free-standing (001) slab of polar orthorhombic (Pca21) Hf<sub>0.5</sub>Zr<sub>0.5</sub>O<sub>2</sub> with 3 cation layers, P ∥ c, alternating Hf/Zr planes, unpassivated; one-shot HSE06 on r2SCAN+rVV10 orbitals and geometries (remark: this method missed its lab check; it may have no barrier to the lower form; only metastable; the k-mesh can miss a band edge); E<sub>vac</sub> − E<sub>VBM</sub>(bulk) at the positive polar surface: 7.07 eV; bulk-referenced IP on the negative side of the polarization: 9.45 eV
free-standing (001) slab of polar orthorhombic (Pca21) ZrO<sub>2</sub> with 6 cation layers, polar axis along c, 1×2 cell, F⁻ adsorption on the positive face and F-for-O substitution on the negative face, 3 of each per 53 Å² cell; r2SCAN+rVV10 (remark: not checked against measurements; the k-mesh can miss a band edge); ionization potential E<sub>vac</sub> − E<sub>VBM</sub> at the positively polarized surface: 7.27 eV; IE of the P⁻ face: 7.57 eV; electron affinity χ of the positively poled surface: 3.17 eV; electron affinity E<sub>vac</sub> − E<sub>C</sub> on the side with negative bound polarization charge: 3.47 eV; calculated band gap E<sub>g</sub> (counting any surface states): 4.1 eV
freestanding HfO<sub>2</sub> membrane with (100) faces and 12 cation layers, derived from the monoclinic P21/c polymorph, without adsorbed species; one-shot HSE06 on r2SCAN+rVV10 orbitals and geometries (remark: not checked against measurements; the k-mesh can miss a band edge); energy from the valence band maximum to the vacuum level (average of both surfaces): 8.29 eV; mean electron affinity of the two faces: 2.90 eV; calculated band gap E<sub>g</sub> (counting any surface states): 5.4 eV